formula & symmetry & functional & stiffness coefficient c44 [GPa] & stiffness coefficient c55 [GPa] & stiffness coefficient c66 [GPa] & stiffness coefficient c15 [GPa] & stiffness coefficient c25 [GPa] & stiffness coefficient c35 [GPa] \\
\hline
zirconium titanium oxide ZrTiO4 & P21/c, no. 14 & DFT-r2SCAN & 141 & 112 & 180 & 54.5 & -8.8 & 53.5 \\
calcium tantalum oxide Ca4Ta2O9 & P21/c, no. 14 & DFT-r2SCAN & 75.7 & 84.2 & 70.1 & 0.2 & 9.1 & 5.6 \\